According to HSE06, InZr2C (space group No. 8) has a volume of 18.2 Å^3/atom.
According to OFR2, RuNbTa2 (space group No. 123) (ε_biax = -1.5% in the (100) plane) has a volume of 16.2 Å^3/atom.
According to r²SCAN, Al2InMg9 (space group No. 123) has a volume of 21.1 Å^3/atom.
According to GGA-PBEsol, Ga2AgNaO4 (space group No. 166) (superlattice with 2/2 periodicity) has a volume of 12.1 Å^3/atom.
At the r2SCAN+SOC level, ZrHfCTe (space group No. 186) shows a volume of 17.9 Å^3/atom.
At the r2SCAN+D4 level, InSiS3 (space group No. 162) shows a volume of 22.0 Å^3/atom.
According to PET-OMat-S (machine-learned potential), MgZn2WO6 (space group R3) has a volume of 11.2 Å^3/atom.
According to GGA-PBEsol, NiV (space group No. 129) has a volume of 11.6 Å^3/atom.
At the LDA level, TiCu2P2 (space group No. 164) shows a volume of 13.5 Å^3/atom.
According to GGA-PBEsol, BeCaSbH (space group No. 156) has a volume of 16.7 Å^3/atom.
At the r2SCAN+SOC level, ZnCuPtBa (space group No. 160) shows a volume of 23.0 Å^3/atom.
According to r²SCAN, chalcopyrite MgSiN2 (space group I-42d) (+3% biaxial strain in the (001) plane) has a volume of 10.7 Å^3/atom.